Simulation summary

Crystal & Space group & Case & Theory & Remark & Result \\
\hline
orthorhombic MgFe$_{2}$O$_{5}$ & Cmcm, orthorhombic & - & PBEsol+U & without LO-TO splitting & highest-frequency Γ mode without LO–TO splitting 712 cm^-1 \\
alpha-ZrF$_{4}$ & - & - & r²SCAN & - & static k value 11.0 \\
La2HfSe5 & Pnma & - & HSE06 & - & optical permittivity ε$_{opt}$ 8.76; RI 2.96; optical anisotropy Δn 0.095; normal-incidence reflectance below the band gap 0.245; electronic polarizability 34.5 Å³ per formula unit \\
orthorhombic FeB & Cmcm, orthorhombic & - & r²SCAN & - & Fe root mean square displacement (1D RMSD) at 298 K 0.055 Å; B root mean square displacement (1D RMSD) at 298 K 0.064 Å \\
VPO4 & Pnma & - & HSE06 & - & optical permittivity ε$_{opt}$ 3.28; RI 1.81; optical anisotropy Δn 0.106; normal-incidence reflectance below the band gap 0.083; electronic polarizability 7.22 Å³ per formula unit \\
CsNdS2 & R-3m & electrons & r2SCAN with spin–orbit coupling & - & maximum power factor per unit relaxation time (PF/τ) at room temperature 11 ×10¹⁰ W/(m K² s); maximum power factor per unit relaxation time (PF/τ) at 600 K 31 ×10¹⁰ W/(m K² s); maximum power factor per unit relaxation time (PF/τ) at 900 K 55 ×10¹⁰ W/(m K² s) \\
chalcopyrite ZnSiP2 & I-42d & electrons & r2SCAN with spin–orbit coupling & - & thermoelectric power at room temperature and a carrier density of 1e+18 cm⁻³ -449 uV/K; thermoelectric power at room temperature and a carrier density of 1e+19 cm⁻³ -266 uV/K; thermoelectric power at room temperature and a carrier density of 1e+20 cm⁻³ -126 uV/K; thermoelectric power at room temperature and a carrier density of 1e+21 cm⁻³ -35 uV/K \\
trigonal Bi$_{2}$Sn$_{2}$Te$_{5}$ & P$\bar{3}$m1, trigonal & evaluated at temperature T = 300 K & r2SCAN+rVV10 & - & median v$_{g}$ of heat-carrying phonons along the direction of lowest κ 0.72 km/s; median phonon lifetime (heat-carrying modes, minimum-κ direction) 14 ps \\